{"formula": "Zr3Mo2", "sg": "R-3m", "xc": "PBEsol+DMFT", "largest paramagnetic-state d-shell local moment at long times [μ_B]": 0.088, "maximum instantaneous local moment of a d shell [μ_B]": 1.756, "mass enhancement m*/m": 1.046}
{"formula": "cubic In2O3", "case": "-1.5% biaxial strain in the (111) plane", "xc": "PBEsol", "lowest zone-center optical phonon frequency (negative if imaginary) [cm-1]": 93.32}
{"formula": "YSc2Ga2N5", "sg": "R-3m", "xc": "PBEsol", "static dielectric constant": 48.5}
{"formula": "ZrNb2WP4", "sg": "Pmm2", "xc": "HISS", "V/N [Å³ per atom]": 15.8}